First-principles data

We ran PET-OMAD-S (machine-learned potential) on Sr3CdIn2Al6Sb3 (space group P31m) and found that its volume per atom is 27.3 Å³ per atom.